We ran PBEsol on K2PbSe2O8 (space group R-3m) and found that its highest zone-centre vibration of the computed cell is 875.8 cm⁻¹.
We ran r2SCAN on rhombohedral S2SeZr3 (space group R32) and found that its highest zone-centre vibration of the computed cell is 317.3 cm⁻¹ and its energy of mixing from ZrS and ZrSe in the P-6m2 structure is 19.93 meV/atom.
When monoclinic Ga3HfO3Zr5 (space group Cm) is calculated with MACE-MPA-0 (machine-learned potential) (remark: doubtful: it relaxed to a cell whose proportions differ from the given one's by over 8%), the highest zone-centre vibration of the computed cell is 368.6 cm⁻¹ and the energy of mixing from Hf2GaO and Zr2GaO in the R3m structure is -4.125 meV/atom.
We ran PET-MAD-S 1.6 (machine-learned potential) on FrTl2NbSe2S2 (space group Fmm2) and found that its highest zone-centre vibration of the computed cell is 427.2 cm⁻¹ and its energy of mixing from FrTl2NbS4 and FrTl2NbSe4 in the I-42m structure is -19.40 meV/atom.
When monoclinic Mo5Ta (space group P2/m) is calculated with MACE-MPA-0 (machine-learned potential), the highest zone-centre vibration of the computed cell is 247.5 cm⁻¹.
When orthorhombic CaInMgZn2 (space group F222) is calculated with PET-OMAD-S (machine-learned potential), the highest zone-centre vibration of the computed cell is 250.9 cm⁻¹ and the energy of mixing from CaMg2Zn2 and CaIn2Zn2 in the I4/mmm structure is -38.68 meV/atom.
When monoclinic PbSe2Sr4Te3 (space group Cm) is calculated with PBEsol, the highest zone-centre vibration of the computed cell is 150.5 cm⁻¹ and the energy of mixing from Sr4PbSe5 and Sr4PbTe5 in the I4/m structure is 17.25 meV/atom.
When stannite-type Ag2S4SnZn is calculated with PBEsol, the highest zone-centre vibration of the computed cell is 335.1 cm⁻¹.
We ran GFN1-xTB (tight binding) on Al3InNP2As (space group Pm) and found that its highest zone-centre vibration of the computed cell is 464.4 cm⁻¹ and its energy of mixing from Al4NP2As and In4NP2As in the Pm structure is -147.3 meV/atom.
When monoclinic CoCrCu2O4 (space group C2/m) (+1.2% biaxial strain in the (001) plane) is calculated with PET-OMat-S (machine-learned potential), the highest zone-centre vibration of the computed cell is 718.0 cm⁻¹, the energy relative to the unstrained cell is 2.254 meV/atom and the mean in-plane stress, positive in tension is 2.638 GPa.
We ran HSE06 on monoclinic Mg2O10TiZr3 (space group Cm) and found that its highest zone-centre vibration of the computed cell is 750.8 cm⁻¹ and its energy of mixing from MgTi2O5 and MgZr2O5 in the Cmcm structure is 14.00 meV/atom.
We ran PET-OMat-S (machine-learned potential) on orthorhombic BaGaSnZn2 (space group Fmm2) and found that its highest zone-centre vibration of the computed cell is 165.7 cm⁻¹.
When monoclinic Mo3O12W (space group Cm) is calculated with r2SCAN, the highest zone-centre vibration of the computed cell is 1027 cm⁻¹.
We ran PBEsol on Ga3BP3Sb (space group Amm2) and found that its highest zone-centre vibration of the computed cell is 619.0 cm⁻¹.
When orthorhombic FrRb3SeTe (space group I212121) is calculated with r2SCAN, the highest zone-centre vibration of the computed cell is 97.70 cm⁻¹ and the energy of mixing from FrRb3Te2 and FrRb3Se2 in the P-4m2 structure is 5.505 meV/atom.
We ran r2SCAN on monoclinic Ge3Si3Sn2 (space group Pm) and found that its highest zone-centre vibration of the computed cell is 393.9 cm⁻¹ and its energy of mixing from SnGe3 and SnSi3 in the Pmn21 structure is 9.113 meV/atom.
We ran PBEsol on SnGeSi6 (space group Pm) and found that its highest zone-centre vibration of the computed cell is 491.8 cm⁻¹ and its energy of mixing from GeSi3 and SnSi3 in the Pmm2 structure is 8.717 meV/atom.
We ran r2SCAN on orthorhombic LaSbSiSn (space group Pmmm) and found that its highest zone-centre vibration of the computed cell is 179.1 cm⁻¹.
When monoclinic Ag2CdGeS2Se2 (space group C2) is calculated with HSE06, the highest zone-centre vibration of the computed cell is 368.5 cm⁻¹.
When tetragonal Ge3O4Sn (space group I4mm) is calculated with r2SCAN+rVV10, the highest zone-centre vibration of the computed cell is 573.6 cm⁻¹.
When MgSc2Ti (space group Cmmm) is calculated with PET-MAD-S 1.6 (machine-learned potential), the highest zone-centre vibration of the computed cell is 226.9 cm⁻¹.
We ran rVV10 on GeTeI (space group P-1) (remark: doubtful: it relaxed to a cell whose proportions differ from the given one's by over 8%) and found that its highest zone-centre vibration of the computed cell is 240.5 cm⁻¹.
When orthorhombic Ba2CaO4Zn (space group Cmmm) is calculated with rigid-ion Morse (force field), the highest zone-centre vibration of the computed cell is 519.5 cm⁻¹.
When cubic Al2Ni (space group Fm-3m) is calculated with HSE06, the highest zone-centre vibration of the computed cell is 331.6 cm⁻¹.